First-principles data

compound & system & method & remark & result \\
\hline
near-interface oxygen vacancy in a-SiO$_2$/a-InGaZnO$_4$ & d = 2.2 Å from interface 1 into a-InGaZnO$_4$, first shell 1 Ga / 1 In / 1 Zn & HSE & one site in one model; one charge is only metastable; the glass itself may hold the carrier; a lower structure may be missing; this method missed its lab check; includes rebonding & E − E$_V$ of amorphous InGaZnO$_4$ for the vertical +1 → +2 transition 0.54 eV; reorganization energy in the final charge state, q = +1 → +2 2.73 eV; 1D configuration coordinate offset ΔQ, charge states +2/+1 14.7 amu^½ Å \\
near-interface oxygen vacancy in a-Al$_2$O$_3$/a-InGaZnO$_4$ & interface 1, depth 2.4 Å into a-InGaZnO$_4$, CN(Ga) = 2, CN(Zn) = 1 & HSE & one site in one model; a metastable level; the glass itself may hold the carrier; this method missed its lab check; includes rebonding & E − E$_V$ of amorphous InGaZnO$_4$ for the vertical +1 → 0 transition 3.13 eV; reorganization energy in the final charge state, q = +1 → 0 0.78 eV; E − E$_V$ of amorphous InGaZnO$_4$ for the vertical 0 → +1 transition 1.04 eV; reorganization energy in the final charge state, q = 0 → +1 1.32 eV; 1D configuration coordinate offset ΔQ, charge states +1/0 4.7 amu^½ Å \\